{"compound": "BaAgSn", "space_group": "P4/nmm", "method": "SevenNet-l3i5 (machine-learned potential)", "shear modulus (VRH average) [GPa]": 10.65, "Hill-averaged Young's modulus [GPa]": 28.50, "elastic stiffness coefficient c11 [GPa]": 47.24, "elastic stiffness coefficient c12 [GPa]": 12.33, "elastic stiffness coefficient c13 [GPa]": 24.29, "elastic stiffness coefficient c33 [GPa]": 52.14}
{"compound": "CuYCaTe₃", "space_group": "P2₁/m", "method": "PET-OMAD-S+D3(BJ) (machine-learned potential)", "shear modulus (VRH average) [GPa]": 20.16, "Hill-averaged Young's modulus [GPa]": 52.74, "Poisson's ratio (Voigt–Reuss–Hill average)": 0.308, "vL (polycrystal) [km s⁻¹]": 3.479, "transverse sound velocity vt of the polycrystalline aggregate [km s⁻¹]": 1.833, "Debye temperature from elastic constants [K]": 204.6}
{"compound": "Al₄IrCo₃", "space_group": "Pmmm", "method": "PET-OMat-S (machine-learned potential)", "shear modulus (VRH average) [GPa]": 100.6, "Hill-averaged Young's modulus [GPa]": 255.6, "Poisson's ratio (Voigt–Reuss–Hill average)": 0.270, "vL (polycrystal) [km s⁻¹]": 6.281, "transverse sound velocity vt of the polycrystalline aggregate [km s⁻¹]": 3.524, "Debye temperature from elastic constants [K]": 506.9}
{"compound": "BiCaO₃", "space_group": "R3", "method": "GGA-PBEsol", "shear modulus (VRH average) [GPa]": 43.19, "Hill-averaged Young's modulus [GPa]": 113.0, "elastic stiffness coefficient c11 [GPa]": 175.2, "elastic stiffness coefficient c12 [GPa]": 94.36}